Computed values

La$_4$RhO$_7$ (#12) by DFT-r2SCAN → magnetisation 0.063 T, spin polarisation at Fermi level -100 %
Y3FeSe (P21/m) by DFT-r2SCAN (remark: metallic, and in good metals electrons carry most of the heat) → bulk over shear modulus 1.91, longitudinal sound speed 4.16 km/s, transverse sound speed 2.31 km/s, mean sound speed 2.57 km/s, Debye temperature 262 K, minimum lattice thermal conductivity 0.57 W/(m K)
Ca$_6$Sn$_2$P (#189) by DFT-r2SCAN → plasma frequency 1.54 eV, rms Fermi velocity 2.73 ×10⁵ m/s, resistivity times mean free path 62.1 ×10⁻¹⁶ Ω m², lowest plasma frequency 1.39 eV, highest plasma frequency 1.79 eV, resistivity times mean free path along best axis 51.7 ×10⁻¹⁶ Ω m²
Y$_2$Pt$_2$Bi (#127) by DFT-r2SCAN → reflectance (450 nm) 52 %, reflectance (550 nm) 60 %, reflectance (633 nm) 64 %, reflectance (650 nm) 64 %
Gd$_2$FeCo$_2$ (#71) by DFT-r2SCAN → reflectance (450 nm) 51 %, reflectance (550 nm) 51 %, reflectance (633 nm) 53 %, reflectance (650 nm) 54 %
Y2MnAl3 (R-3m) by DFT-r2SCAN → magnetisation 0.34 T, spin polarisation at Fermi level 35 %
C7H8S (P21/c) by DFT-HSE06 → theoretical band gap 4.72 eV
C12H10CrO3S (P21) by r²SCAN+rVV10 → electron mass (along a) 4.5 m_e, electron mass (along b) 12 m_e